Calculated properties

crystal  symmetry  method  minimum optical phonon frequency ω_min at the Γ point (imaginary modes negative) [cm^-1]
Mn3GaN  Pm-3m  PET-OMat-S (machine-learned potential)  148.1
MgNi4S6  R-3  MACE-MPA-0 (machine-learned potential)  82.74